DFT results

At the DFT (r2SCAN) level, Rh5IrPt4 (P4/mmm, no. 123) shows a density of states at the Fermi level with spin-orbit coupling of 1.39 per eV per atom and a cohesive energy with SOC of 5.36 eV/atom.
At the DFT (r2SCAN) level, FrKN4 (I41/amd) shows a density of states at the Fermi level with spin-orbit coupling of 0.48 per eV per atom.
At the DFT (r2SCAN) level, CaAu4Al8Si (P4mm, no. 99) shows a density of states at the Fermi level with spin-orbit coupling of 0.26 per eV per atom.
At the DFT (r2SCAN) level, Nb2WCo9 (P4/mmm) shows a density of states at the Fermi level with spin-orbit coupling of 0.46 per eV per atom and a cohesive energy with SOC of 5.12 eV/atom.
According to DFT (r2SCAN), Sr2PtAu (P4/mmm, no. 123) has a density of states at the Fermi level with spin-orbit coupling of 0.43 per eV per atom.
According to DFT (r2SCAN), SrCaIr4 (F-43m, no. 216) has a density of states at the Fermi level with spin-orbit coupling of 0.91 per eV per atom.
According to DFT (r2SCAN), HfTiMoCo (P4mm, no. 99) has a density of states at the Fermi level with spin-orbit coupling of 0.80 per eV per atom.
According to DFT (r2SCAN), Ca2GaSnN (P21/m) has a density of states at the Fermi level with spin-orbit coupling of 0.09 per eV per atom.
At the DFT (r2SCAN) level, TaNiZn (P-62m, no. 189) shows a density of states at the Fermi level with spin-orbit coupling of 0.46 per eV per atom and a cohesive energy with SOC of 4.71 eV/atom.
At the DFT (r2SCAN) level, Ti2Co3Ir3 (Pmmm, no. 47) shows a density of states at the Fermi level with spin-orbit coupling of 0.63 per eV per atom and a cohesive energy with SOC of 5.78 eV/atom.
At the DFT (r2SCAN) level, Zr3Pt (Pm-3n) shows a density of states at the Fermi level with spin-orbit coupling of 1.18 per eV per atom and a cohesive energy with SOC of 6.08 eV/atom.
According to DFT (r2SCAN), UPt (Cmcm, no. 63) has a density of states at the Fermi level with spin-orbit coupling of 1.38 per eV per atom.
According to DFT (r2SCAN), Sc2AuAl (P4/mmm, no. 123) has a density of states at the Fermi level with spin-orbit coupling of 0.51 per eV per atom.
At the DFT (r2SCAN) level, NdAuSn (P63mc, no. 186) shows a density of states at the Fermi level with spin-orbit coupling of 0.14 per eV per atom.
At the DFT (r2SCAN) level, Ca8Ga2Sn (C2/m, no. 12) shows a density of states at the Fermi level with spin-orbit coupling of 0.40 per eV per atom.
At the r2SCAN+rVV10 level, CsCuI2Cl6 (P-1, no. 2) shows a density of states at the Fermi level with spin-orbit coupling of 0.39 per eV per atom.
According to DFT (r2SCAN), SrMg3Ir2 (P6/mmm, no. 191) has a density of states at the Fermi level with spin-orbit coupling of 0.50 per eV per atom.
According to r2SCAN+rVV10, Co2GeTa4Se12 (C2/m, no. 12) has a density of states at the Fermi level with spin-orbit coupling of 0.12 per eV per atom.
According to DFT (r2SCAN), BaAc2Tl3 (P4/mmm) has a density of states at the Fermi level with spin-orbit coupling of 0.72 per eV per atom.
At the DFT (r2SCAN) level, PtGa5 (P21/m, no. 11) shows a density of states at the Fermi level with spin-orbit coupling of 0.26 per eV per atom.
At the DFT (r2SCAN) level, HfPt4Cu3 (I4/mmm, no. 139) shows a density of states at the Fermi level with spin-orbit coupling of 0.38 per eV per atom and a cohesive energy with SOC of 5.35 eV/atom.
According to r2SCAN+rVV10, Cd5TeS4 (P3m1) has a density of states at the Fermi level with spin-orbit coupling of 0.003 per eV per atom.
According to DFT (r2SCAN), PuMn2 (R-3m, no. 166) has a density of states at the Fermi level with spin-orbit coupling of 0.64 per eV per atom.
At the DFT (r2SCAN) level, Y2NiIr2 (C2/c, no. 15) shows a density of states at the Fermi level with spin-orbit coupling of 0.65 per eV per atom and a cohesive energy with SOC of 5.77 eV/atom.
According to r2SCAN+rVV10, Ba3Au4Bi4 (Immm, no. 71) has a density of states at the Fermi level with spin-orbit coupling of 0.28 per eV per atom.
According to DFT (r2SCAN), Au4In3Sb (Pmm2, no. 25) has a density of states at the Fermi level with spin-orbit coupling of 0.33 per eV per atom.
At the DFT (r2SCAN) level, V2WPt5 (Pbam, no. 55) shows a density of states at the Fermi level with spin-orbit coupling of 0.86 per eV per atom and a cohesive energy with SOC of 5.77 eV/atom.
According to DFT (r2SCAN), HfTa5 (Cmmm, no. 65) has a density of states at the Fermi level with spin-orbit coupling of 1.30 per eV per atom and a cohesive energy with SOC of 7.19 eV/atom.
According to DFT (r2SCAN), Y3IrPtAgIn3 (P-6, no. 174) has a density of states at the Fermi level with spin-orbit coupling of 0.60 per eV per atom.
According to DFT (r2SCAN), Tl4PbCdO8 (R3m, no. 160) has a density of states at the Fermi level with spin-orbit coupling of 0.05 per eV per atom.
At the DFT (r2SCAN) level, TaV5Ru6 (Cmmm, no. 65) shows a density of states at the Fermi level with spin-orbit coupling of 1.03 per eV per atom and a cohesive energy with SOC of 5.92 eV/atom.
According to DFT (r2SCAN), Ni3PtGe4 (Pm, no. 6) has a density of states at the Fermi level with spin-orbit coupling of 0.32 per eV per atom.